Computed values

crystal, space group, observed, functional, result
CuGaGe2P4, "Pc, no. 7", -, HSE06, calculated minimum vertical gap between the valence and conduction bands 1.50 eV; calculated band gap with SOC 1.25 eV
Mg5Te4Se, "R-3m, no. 166", -, HSE06+D3, calculated minimum vertical gap between the valence and conduction bands 2.04 eV; crystallographic density D_x 5.03 g cm⁻³
Na2AcNiAl21O35, "P-1, no. 2", -, HSE06, calculated minimum vertical gap between the valence and conduction bands 5.09 eV
H2Si2C2O, "P-3m1, no. 164", -, HSE06, calculated minimum vertical gap between the valence and conduction bands 5.20 eV
Ni2Sc2O7, Fd-3m, -, r2SCAN+U, calculated minimum vertical gap between the valence and conduction bands 1.17 eV
K2PbHgTe4, I-42m, -, HSE06, calculated minimum vertical gap between the valence and conduction bands 0.56 eV
InRhO3 perovskite, -, -, HSE06, calculated minimum vertical gap between the valence and conduction bands 2.19 eV
chalcopyrite copper gallium diselenide, -, "band gap = 1.73 eV (chalcopyrite, low temperature)", HSE06, calculated minimum vertical gap between the valence and conduction bands 1.35 eV
boron arsenide (BAs), "P4_2/mnm, no. 136", "BAs (F-43m): smallest direct gap = 4.12 eV (298 K, ellipsometry); BAs (cubic, F-43m): band gap = 1.81 eV", HSE06, calculated minimum vertical gap between the valence and conduction bands 1.83 eV; calculated band gap with SOC 1.26 eV
In4Se5, Pbcm, -, HSE06, calculated minimum vertical gap between the valence and conduction bands 2.31 eV
Au4Sb4P8IF47, "P1, no. 1", -, HSE06+D3, calculated minimum vertical gap between the valence and conduction bands 4.07 eV; calculated band gap with SOC 3.96 eV; crystallographic density D_x 3.92 g cm⁻³
CoIn2S4, Fd-3m, -, HSE06, calculated minimum vertical gap between the valence and conduction bands 1.98 eV
KLi2Sr4Si2Cl3, "R-3m, no. 166", -, HSEsol, calculated minimum vertical gap between the valence and conduction bands 0.65 eV; crystallographic density D_x 2.88 g cm⁻³; E_compound − E_competing phases -8 meV atom⁻¹
SiC, Pnma, "SiC (3C, F-43m): smallest direct gap = 6.0 eV (298 K)", HSE06, calculated minimum vertical gap between the valence and conduction bands 3.36 eV
SrHf(BO3)2, "P-31c, no. 163", -, HSE06, calculated minimum vertical gap between the valence and conduction bands 7.02 eV
Cs6PtGa4S10, "P-1, no. 2", -, HSE06, calculated minimum vertical gap between the valence and conduction bands 3.36 eV; calculated band gap with SOC 3.27 eV
Ag2Bi2SeS3, Imm2, -, HSE06, calculated minimum vertical gap between the valence and conduction bands 0.51 eV; calculated band gap with SOC 0.00 eV
Al2SbAs, "P-4m2, no. 115", -, HSE06, calculated minimum vertical gap between the valence and conduction bands 1.33 eV
AgPN2, I-42d, -, r2SCANh, calculated minimum vertical gap between the valence and conduction bands 3.96 eV; calculated band gap with SOC 3.12 eV; crystallographic density D_x 6.32 g cm⁻³; E_compound − E_competing phases 102 meV atom⁻¹
Al2H6B3C3P5O20, "P2_1, no. 4", -, HSE06, calculated minimum vertical gap between the valence and conduction bands 6.75 eV; crystallographic density D_x 2.29 g cm⁻³; E_compound − E_competing phases 27 meV atom⁻¹
HZO (HfZrO4), "Pmma, no. 51", -, HSE06, calculated minimum vertical gap between the valence and conduction bands 5.66 eV
Al4Sb2Te3, "Imm2, no. 44", -, HSE06, calculated minimum vertical gap between the valence and conduction bands 1.62 eV; calculated band gap with SOC 1.49 eV
MgZnS2, "F-43m, no. 216", -, HSE06, calculated minimum vertical gap between the valence and conduction bands 3.60 eV; crystallographic density D_x 2.99 g cm⁻³; E_compound − E_competing phases 24 meV atom⁻¹
Ga4Ge3O12, "C2/m, no. 12", -, HSE06, calculated minimum vertical gap between the valence and conduction bands 3.96 eV; calculated band gap with SOC 3.96 eV; crystallographic density D_x 5.89 g cm⁻³; E_compound − E_competing phases 12 meV atom⁻¹
Mg2RhHfTaO8, "C2, no. 5", -, HSE06, calculated minimum vertical gap between the valence and conduction bands 3.95 eV; crystallographic density D_x 6.93 g cm⁻³; E_compound − E_competing phases 78 meV atom⁻¹
SrPoO3, "Pnma, no. 62", -, r2SCAN, calculated minimum vertical gap between the valence and conduction bands 3.86 eV
HfSnS4, P2/m, -, HSE06+D3, calculated minimum vertical gap between the valence and conduction bands 1.53 eV; calculated band gap with SOC 0.68 eV; crystallographic density D_x 5.43 g cm⁻³; E_compound − E_competing phases 61 meV atom⁻¹
LaLuS3, "Pnma, no. 62", -, HSE06, calculated minimum vertical gap between the valence and conduction bands 3.41 eV; calculated band gap with SOC 3.31 eV
PtMo2O8, "P2/c, no. 13", -, HSE06, calculated minimum vertical gap between the valence and conduction bands 2.52 eV; crystallographic density D_x 5.87 g cm⁻³; E_compound − E_competing phases 99 meV atom⁻¹
RbIn2Te4, "Cmce, no. 64", -, HSE06, calculated minimum vertical gap between the valence and conduction bands 1.53 eV
Ge(SO4)2, P21/c, Ge(SO4)2 (phase not stated): density = 3.92 g/cm³, HSE06, calculated minimum vertical gap between the valence and conduction bands 4.50 eV; crystallographic density D_x 3.44 g cm⁻³; E_compound − E_competing phases 24 meV atom⁻¹
GaCr(BO3)2, "R-3, no. 148", -, HSE06, calculated minimum vertical gap between the valence and conduction bands 5.11 eV